First-principles data

With r2SCAN+SOC, we obtain for Ni6In2N (Fm-3m, No. 225) (remark: doubtful: the average over energy may be far from the value at the Fermi level itself, and can even change the other way) a density of states within about 0.2 eV of the Fermi level of 0.576 states/eV per atom.
Calculations on L12 ZrPt3 (Pm-3m, No. 221) ((001)-plane biaxial strain: +1.5%, cell clamped out of plane) with r2SCAN+rVV10 yield a density of states within about 0.2 eV of the Fermi level of 0.152 states/eV per atom, a mean Fermi velocity of 3.871 10⁵ m/s, an energy relative to the unstrained cell of 12.07 meV/atom and a mean in-plane stress, positive in tension of 7.690 GPa.
With r²SCAN, we obtain for BaHgSbH (P4/nmm, No. 129) (in the unit cell of BaHgAsH) a density of states within about 0.2 eV of the Fermi level of 0.127 states/eV per atom.
Calculations on Ni7Cu (Fm-3m, No. 225) (in the unit cell of Pd7Cu) with LDA (remark: doubtful) yield a density of states within about 0.2 eV of the Fermi level of 2.051 states/eV per atom.
With MGGAC, we obtain for BaCuGe2 (R-3m) (remark: doubtful: the average over energy may be far from the value at the Fermi level itself, and can even change the other way) a density of states within about 0.2 eV of the Fermi level of 0.297 states/eV per atom.
Calculations on Pd3Ge (Pm-3m) (on the lattice of Pd3Sn) with mTASK yield a density of states within about 0.2 eV of the Fermi level of 0.317 states/eV per atom and a mean Fermi velocity of 2.308 10⁵ m/s.
Calculations on B19 MoRh (Pmma, No. 51) with r²SCAN yield a density of states within about 0.2 eV of the Fermi level of 0.761 states/eV per atom and a mean Fermi velocity of 5.218 10⁵ m/s.
Calculations on H2Cl3 (Fdd2, No. 43) with rVV10 yield a density of states within about 0.2 eV of the Fermi level of 0.529 states/eV per atom.
With revTPSS, we obtain for Mn2CoSn (F-43m) a density of states within about 0.2 eV of the Fermi level of 1.050 states/eV per atom, a mean Fermi velocity of 2.481 10⁵ m/s, a spin polarisation near the Fermi level of -57.39 % and a largest spin moment on one atom of 3.418 μB.
Calculations on ZrGeSb (P4/nmm) (+2% uniaxial strain along [001]) with PBEsol yield a density of states within about 0.2 eV of the Fermi level of 0.336 states/eV per atom, an energy relative to the unstrained cell of 4.842 meV/atom and a uniaxial stress, positive in tension of 3.626 GPa.
Calculations on HfCo3Zn2 (P4/mmm, No. 123) (in the unit cell of VCo3Zn2) with optB88-vdW yield a density of states within about 0.2 eV of the Fermi level of 0.477 states/eV per atom.
With PBEsol, we obtain for Ag3Cu (I4/mmm, No. 139) a density of states within about 0.2 eV of the Fermi level of 0.278 states/eV per atom and a mean Fermi velocity of 12.53 10⁵ m/s.
Calculations on TiTaNb2C2 (P3m1, No. 156) with HSE06 yield a density of states within about 0.2 eV of the Fermi level of 0.483 states/eV per atom.
With r2SCAN+SOC, we obtain for ScZrN (P-6m2, No. 187) ((11-20) biaxial strain, ε = +1.5%) a density of states within about 0.2 eV of the Fermi level of 0.344 states/eV per atom, an energy relative to the unstrained cell of 5.942 meV/atom and a mean in-plane stress, positive in tension of 3.896 GPa.
Calculations on CrRh3 (Pm-3m, No. 221) with PBEsol yield a density of states within about 0.2 eV of the Fermi level of 0.912 states/eV per atom, a mean Fermi velocity of 4.753 10⁵ m/s, a spin polarisation near the Fermi level of 39.76 % and a largest spin moment on one atom of 1.662 μB.
With r²SCAN, we obtain for WCu2 (P6/mmm, No. 191) (in the unit cell of TiCu2) a density of states within about 0.2 eV of the Fermi level of 0.907 states/eV per atom, a Drude plasma energy (in the basal plane) of 4.108 eV, a resistivity times mean free path, ρλ (mean over directions) of 8.486 10⁻¹⁶ Ω m², a resistivity times mean free path, ρλ (in the basal plane) of 10.30 10⁻¹⁶ Ω m² and a resistivity times mean free path, ρλ (along c) of 6.278 10⁻¹⁶ Ω m².